abstraction reaction InCl3 + CH3 → InCl2 + CH3Cl in the gas phase
functional: ωB97X-D3(BJ)
entropy of the doublet transition state relative to the separated reactants at 298 K and 1 bar: -102.0 J/(mol K)
ΔZPE‡ (doublet, relative to separated reactants): 11.0 kJ/mol

homogeneous gas-phase reaction in which Si(CH3)3(N(CH3)2) exchanges a ligand with Zn(C2H5)2 to yield Si(CH2CH3)(CH3)2(N(CH3)2) and Zn(C2H5)(CH3)
functional: ωB97X-D3(BJ)
ΔS‡(298 K, 1 bar) relative to separated reactants on the singlet surface: -233.9 J/(mol K)
zero-point energy of the singlet transition state relative to the separated reactants: 8.9 kJ/mol

gas-phase reaction Hf(CH3O)3Cp + B(OH)(OSiH3)2 → Hf(OB(OSiH3)2)(CH3O)2Cp + CH3OH, second reactant: a molecular model of boron's hydroxyl; surface modeled: silica
functional: ωB97X-D3(BJ)
ΔS‡(298 K, 1 bar) relative to separated reactants on the singlet surface: -232.1 J/(mol K)
zero-point energy of the singlet transition state relative to the separated reactants: -2.4 kJ/mol

gas-phase conversion of SiH2Cl2 to SiHCl2SiCl3 via silylation by Si2Cl6 with release of SiHCl3
functional: ωB97X-D3(BJ)
ΔS‡(298 K, 1 bar) relative to separated reactants on the singlet surface: -182.9 J/(mol K)
zero-point energy of the singlet transition state relative to the separated reactants: 3.9 kJ/mol

the gas-phase silylation Co(acac)2 + SiH4 → Co(SiH3)(acac) + Hacac, Hacac: acetylacetone (enol), acac: acetylacetonate
functional: ωB97X-D3(BJ)
activation entropy at 298 K and 1 bar (from separated reactants, quartet path): -118.7 J/(mol K)
zero-point contribution to the activation enthalpy (from separated reactants, quartet path): -4.0 kJ/mol

gas-phase reaction Al(CH3)3 + Si(OH)(NH2)3 → Al(OSi(NH2)3)(CH3)2 + CH4, second reactant: a molecular model of a silanol on nitride; surface modeled: silicon nitride
functional: ωB97X-D3(BJ)
ΔS‡(298 K, 1 bar) relative to separated reactants on the singlet surface: -182.2 J/(mol K)
zero-point energy of the singlet transition state relative to the separated reactants: -2.8 kJ/mol

gas-phase abstraction MoH2Cp2 + OH → MoHCp2 + H2O
functional: ωB97X-D3(BJ)
entropy of the doublet transition state relative to the separated reactants at 298 K and 1 bar: -123.2 J/(mol K)
ΔZPE‡ (doublet, relative to separated reactants): 5.4 kJ/mol

gas-phase reaction Zr(N(CH3)2)4 + Si(NH2)4 → Zr(NHSi(NH2)3)(N(CH3)2)3 + HN(CH3)2, second reactant: a molecular model of an amino group; surface modeled: silicon nitride
functional: ωB97X-D3(BJ)
remark: another of the model's groups binds in the highest saddle, which may lie too low
ΔS‡(298 K, 1 bar) relative to separated reactants on the singlet surface: -215.5 J/(mol K)
zero-point energy of the singlet transition state relative to the separated reactants: 1.0 kJ/mol